Q: What does r2SCAN+rVV10 give for the reaction Al* + 3 F* + 2 HI(g) → Al vacancy + AlFI2(g) + 2 HF(g) at a top Al atom (originally bonded to 5 F) on α-AlF3(01-12), 5c site (1.92 nm² cell) (remark: this method missed its lab check on which materials etch)?
A: The overall reaction energy per atom removed is 6.34 eV.

Q: What does r2SCAN+rVV10 give for the reaction Zr* + 4 F* + 3 Hhfac(g) → Zr vacancy + ZrF(hfac)3(g) + 3 HF(g) at a top Zr atom (originally bonded to 6 F) on β-ZrF4(100) (1.54 nm² cell) (remark: this method missed its lab check on which materials etch)?
A: The overall reaction energy per atom removed is 2.94 eV.